Computed values

According to DFT-r2SCAN, a Si interstitial in zinc-blende GaP in #216 (charge state +2) has a distance between Si and its 4 nearest P neighbours of 2.36 Å, a Si–P bond-stretching force constant (4 nearest P neighbours) of 3.7 eV/Å², a distance between Si and its 6 nearest Ga neighbours of 2.90 Å and a Si–Ga bond-stretching force constant (6 nearest Ga neighbours) of 2.5 eV/Å².
At the DFT-PBEsol level, Si on In's site in zinc-blende InP in F-43m (charge +1) shows a distance between Si and its 4 nearest P neighbours of 2.31 Å and a Si–P bond-stretching force constant (4 nearest P neighbours) of 5.7 eV/Å².